Computed values

Q: What does r2SCAN meta-GGA give for Ti3Pd4Zn2 in C2/m?
A: The Fermi-level DOS projected onto Ti 3d orbitals (per eV per Ti atom) is 0.96, the Fermi-level DOS projected onto Pd 4d orbitals (per eV per Pd atom) is 0.14 and the Fermi-level DOS projected onto Zn 3d orbitals (per eV per Zn atom) is 0.009.

Task: estimate the r2SCAN meta-GGA result for cubic Cr2FeAl in F-43m, no. 216.
Answer: Curie–Weiss temperature -2490 K